crystal	space group	case	method	remark	result
subsurface interstitial O under the Cu(111) surface	-	2.0 O atoms/nm², most stable site 2.15 to 4.3 Å deep	rev-vdW-DF2	this method missed its lab check on pure metals	absorption energy (O taken from gaseous H2O minus H2, negative if exothermic) 2.35 eV; energy relative to O on the surface 1.68 eV
amorphous SiO2 with 4.1 OH per nm²	-	reaction O-H* + PH2(tBu) → O-PH(tBu)* + H2 (PH2(tBu) = (tert-butyl)phosphine), 1.45 nm² cell	r²SCAN+rVV10	one patch of a glass that a learned potential made; the slab has a lower form	length of the new P-O bond in the product 1.65 Å
RhSi	Pnma	interstitial rhodium	RPBE + transition-state theory with r²SCAN vibrations	the same calculation in r2SCAN missed its lab check on diffusion in compounds; a lower path may exist	log10 of the defect's own diffusion coefficient in cm²/s at 300 °C (along a) -16.4
Gd-doped rocksalt AlN with 25% of the cation sites substituted	-	fully relaxed, single Al₃₆Gd₁₂N₄₈ SQS	HSE06 on r²SCAN+rVV10 geometries	this method missed its lab check; 4f levels left out	theoretical band gap (counting any defect levels) 2.9 eV
β-Si₃N₄	P6₃/m	substitutional phosphorus on the silicon site, overall spin moment 0 μB when the defect charge is -1, 1 μB when it is -2	HISS	it has rearranged away from the named sites; one charge is never the lowest (negative U); from an extrapolated curve; such barriers missed their lab check, and real ones can be far lower	classical capture barrier from the configuration-coordinate curves (electron capture at charge -1) 0.24 eV; Marcus capture barrier (electron capture at charge -1) 0.21 eV; Marcus capture barrier (hole capture at charge -2) 1.69 eV
hydroxylated (-111) surface of monoclinic HfO₂ with 2.3 terminal and 2.3 bridging OH groups per nm²	-	C atom (in C11H13Hf; bonded to 3 H and Hf) of the adsorbed product of the step O-H* + HfCp2Me2 → O-Hf(C5H5)2Me* + CH4, adsorption density 0.76 nm⁻²	PBEsol ΔSCF on r²SCAN+rVV10 geometries	not checked against measurements; the product may have lower forms	core-level C 1s binding-energy shift (relative to C bonded to 3 H and Hf in gaseous HfCp2Me2) -0.38 eV
TiAl₃	I4/mmm	substitutional germanium on the titanium site	r2SCAN	-	Bader charge of Ge -1.01 e; magnetic moment of Ge 0.0 μB; relaxation volume 5.2 Å³; shortest Ge-Al distance 2.73 Å
an O vacancy near the interface of SiO2 on 4H-SiC(11-20)	-	1.7 Å into the amorphous SiO2 from interface 2, at a site bonded to 2 Si, Fermi level at the VBM of 4H-SiC, against O2 molecules	r2SCAN	one site in one model; the carrier is trapped on other atoms nearby; the defect moves or rebonds away from this site; not checked against measurements	formation energy (charge -2) 11.96 eV
bare TiN(100) surface	-	reaction SiPh(OMe)3 → C9H13O3Si* + H* (by C-H scission, with the H going to the surface's N; SiPh(OMe)3 = trimethoxy(phenyl)silane), 1.16 nm² supercell	optB88-vdW//r²SCAN+rVV10	not checked against measurements	reaction energy (from the separated reactants to the adsorbed products) -1.08 eV
tetragonal (P42/nmc) HfO₂ with Si on 6.25% of the cation sites, the dopants occupying adjacent cation planes in turn, normal to the c axis of the polar phase	-	no external stress, supercell composition Hf₃₀Si₂O₆₄	HSE06	not checked against measurements; the tetragonal cell is distorted, and is tetragonal only on average	theoretical band gap (counting any defect levels) 6.1 eV
bixbyite In₂O₃	-	substitutional lithium on the indium site, -1 charge state, spin-1/2, at the In site with 6 O neighbors at an average distance of 2.19 Å, near-C1 symmetry	DD-PBE0 on HSE06 geometries	this charge is never the stable one	net spin on all the In atoms -0.02 electrons; net spin on all the Li atoms 0.00 electrons; net spin on all the O atoms 1.02 electrons
the reaction Al(N(CH3)2)2(CH3O)* → Al(N(CH3)2)2* + CH3O* on Al-terminated Al3Ta(110)	-	-	harmonic transition-state theory on rev-vdW-DF2	this method missed its lab check on barriers	log10 of the forward rate constant in s⁻¹ (200 °C) 6.3; log10 of the forward rate constant in s⁻¹ (300 °C) 7.6; log10 of the forward rate constant in s⁻¹ (400 °C) 8.6; log10 of the backward rate constant in s⁻¹ (300 °C, per site at unit coverages) 10.9; log10 of the reaction probability per collision from the gas (300 °C) 0.0
(110) surface of fluorite AuAl₂ with one H adatom per cell	-	surface cell area 153 Å²	PBEsol with spin–orbit coupling + Boltzmann transport	the same calculation in r2SCAN missed its lab check on pure metals; the bare face reconstructs in this cell	diffuseness 1 - p of electron scattering (share of drift momentum lost, 0 if specular) 0.372; added resistivity times thickness per surface of a thick film (averaged over current directions) 7.43 μΩ cm nm; added resistivity times thickness per surface of a thick film (current along [1-10]) 5.95 μΩ cm nm; added resistivity times thickness per surface of a thick film (current along [001]) 8.97 μΩ cm nm; diffuse-scattering cross-section per defect 15.5 Å²; rise in resistivity times thickness over the clean surface's, scaled to one defect per nm² 3.09 μΩ cm nm
a-Al₂O₃/a-InGaZn₄O₇ interface with a nearby oxygen vacancy	-	6.7 Å into the amorphous InGaZn4O7 from interface 2, total charge +2, reaction: H in the O vacancy + H on a nearby anion → the vacancy + H2	HISS + transition-state theory with a kT/h prefactor	one path at one site in one model; may include a change elsewhere in the stack; not checked against measurements	log10 of the zero-point-corrected forward rate per second (at 125 °C) -5.1; log10 of the zero-point-corrected forward rate per second (at 400 °C) 2.5; log10 of the zero-point-corrected reverse rate per second (at 125 °C) 5.3; log10 of the zero-point-corrected reverse rate per second (at 400 °C) 8.6
alpha-Al2O3	R-3c	V on Al's site, charge -1, 3 unpaired electrons	HSE06	-	on-site force constant of V (softest direction) 22.6 eV/Å²; on-site force constant of V (intermediate direction) 25.9 eV/Å²; on-site force constant of V (stiffest direction) 25.9 eV/Å²
hydrogen transfer from CH₃CHNCH₃* to the Sc/Si-terminated ScSi(010) surface (c < a < b axis convention) to give CH₃CNCH₃* and H*	-	-	r²SCAN+rVV10//rev-vdW-DF2	the same calculation in rev-vdW-DF2 missed its lab check; the program warned about an electronic state	activation barrier from the adsorbed reactant 0.69 eV; energy of the transition state relative to the gas-phase reactant -0.97 eV
gas-phase dissociative ionization e⁻ + GeCp(OH) → GeCp⁺ + OH + 2 e⁻	-	-	B2GP-PLYP-D3(BJ)//ωB97X-D3(BJ)	not checked against measurements	thermochemical threshold energy at 0 K 9.35 eV
LaF₃ (0001) surface	-	reaction La* + 3 F* + 2 HCl(g) → La vacancy + LaFCl2(g) + 2 HF(g) at a top La atom (originally bonded to 9 F), 1.33 nm² surface cell	ωB97M-V//r²SCAN+rVV10	r2SCAN+rVV10 missed its lab check on which materials etch	overall reaction energy per atom removed 6.54 eV
the reaction CHNH* → HCN* + H* on N-terminated ε-TaN(10-11)	-	-	harmonic transition-state theory on optB88-vdW//rev-vdW-DF2	the same calculation in rev-vdW-DF2 missed its lab check on barriers	log10 of the forward rate constant in s⁻¹ (200 °C) 1.6; log10 of the forward rate constant in s⁻¹ (300 °C) 3.6; log10 of the forward rate constant in s⁻¹ (400 °C) 5.0; log10 of the backward rate constant in s⁻¹ (300 °C, per site at unit coverages) -1.4
bare Co(0001) surface	-	reaction C4H9S* + H2O → BuSH + OH* at a full inhibitor layer of butanethiol (bound by BuSH → C4H9S* + ½ H2; 6.1 per nm²), 1.47 nm² supercell	RPBE//r²SCAN+rVV10	r2SCAN+rVV10 missed its lab check on layers' densities and losses	reaction energy (from the separated reactants to the adsorbed products) 2.16 eV; reaction energy (from the separated reactants to the separated products) 0.76 eV; desorption energy of the gaseous product -1.40 eV
the aqueous cleavage of the Si-N bond of Si(NH2)3-NHCH3 (a cluster model of SiCN) by F⁻	-	3 further explicit waters, etchant at 1 mol/L, associative path	PBE0-D3(BJ)/SMD//B3LYP-D4	this method missed its lab check	Gibbs energy of the reactant complex relative to the separated reactants (25 °C) 22.7 kJ/mol; Gibbs energy of the first transition state relative to the separated reactants (Si-F forms, 25 °C) 75.3 kJ/mol; Gibbs energy of the first intermediate relative to the separated reactants (adduct, 25 °C) 52.2 kJ/mol; Gibbs energy of the second intermediate relative to the separated reactants (adduct, 25 °C) 34.5 kJ/mol; Gibbs energy of the third transition state relative to the separated reactants (Si-N breaks, 25 °C) 57.3 kJ/mol; Gibbs energy of the product complex relative to the separated reactants (25 °C) 4.2 kJ/mol
F⁺ fragment ion production via e⁻ + CFBr₂I → CBr₂I + F⁺ + 2e⁻ in the gas phase	-	-	CCSD(T)//ωB97X-D3(BJ)	-	thermochemical threshold energy at 0 K 21.65 eV
gaseous SnHI	-	name: hydridoiodotin	CCSD(T)//ωB97X-D3(BJ)	not checked against measurements	vertical ionization energy 8.81 eV; adiabatic ionization energy 8.71 eV; adiabatic electron affinity 1.60 eV
entrance-channel complex for gas-phase formation of AlH(SiCl₂CH₃)(CH₃) from AlH(CH₃)₂ and SiCl₂ by insertion	-	spin multiplicity 1	r²SCAN-D4//ωB97X-D3(BJ)	not checked against measurements	enthalpy at 298 K relative to the separated reactants -137.7 kJ/mol
N-covered Al(111) at a coverage of 4.8 N atoms/nm², starting from the clean surface	-	0.83 nm² surface cell	r²SCAN+rVV10	a rebuilt layer, which a real surface needn't reach; from a provisional projection	mean ICOHP of the intact back bonds to Al before the modification (surface Al bonded to 1 N of the added atoms) -1.86 eV; mean ICOHP of the intact back bonds to Al after the modification (surface Al bonded to 1 N of the added atoms) -1.59 eV
gas-phase dissociation borazine⁺ → H5B3N3⁺ (SMILES [B]1NBNBN1) + H	-	-	ωB97M-V//ωB97X-D3(BJ)	not checked against measurements	dissociation energy at 0 K 1.27 eV
4H-SiC	P63mc	interstitial Fe, net spin 2 μB at charge 0 and 1 μB at charge -1	HISS	-	mass-weighted displacement ΔQ between the charge states (0/-1) 1.61 amu^½ Å; largest displacement of an atom between the charge states (0/-1) 0.17 Å
Ga + Nb system (two neutral atoms in free space)	-	lowest-energy state found, ratio of the interatomic potential to the unscreened nuclear repulsion	scalar-relativistic r²SCAN	not checked against measurements	screening function (0.3 Å apart) 0.133; screening function (0.35 Å apart) 0.105; screening function (0.4 Å apart) 0.0828; screening function (0.45 Å apart) 0.0665; screening function (0.5 Å apart) 0.0545; screening function (0.6 Å apart) 0.0352
conversion of RuCl₄(g) + 2 H₂(g) into elemental Ru(s) + 4 HCl(g)	-	-	ωB97M-V with measured sublimation enthalpies	this method missed its lab check	reaction enthalpy at 298 K -3.01 eV
gaseous LaCl2(NCO)⁻	-	doublet, anion of: dichloro(isocyanato)lanthanum	ωB97X-D3(BJ)	-	La-Cl distance (center to ligand) 2.671 Å; La-N distance 2.392 Å; Cl-La-Cl angle 117 degrees; smallest Cl-La-N angle 114 degrees; largest Cl-La-N angle 115 degrees
c-Si	-	gold–tellurium complex (Au_{Si}–Te_{Si}), overall spin moment 1 μB when the defect charge is 0, 0 μB when it is -1	DD-r²SCAN	the carrier changes its orbital on the way; from an extrapolated curve; such barriers missed their lab check, and real ones can be far lower	classical capture barrier from the configuration-coordinate curves (electron capture at charge 0) 0.02 eV; classical capture barrier from the configuration-coordinate curves (hole capture at charge -1) 1.05 eV
bare NiSi(010), in the setting Pnma, whose b is the shortest axis	-	-	r²SCAN+rVV10	the thin slab distorts; the surface is metastable, as it has a lower form	d-band centre of top-layer Ni relative to the Fermi level -1.93 eV